compound	space group	functional	result
tetragonal Sc2SbN	P4/nmm, no. 129	HSE06 hybrid DFT	theoretical band gap with SOC 0.00 eV
hexagonal Sr3PdIn3Sn2	P-62m, no. 189	r2SCAN meta-GGA	Sn 5s orbital occupancy per atom 1.5; occupied Sn 5s band centre relative to E_F -7.07 eV; Sn 5p orbital occupancy per atom 3.4; occupied Sn 5p band centre relative to E_F -1.70 eV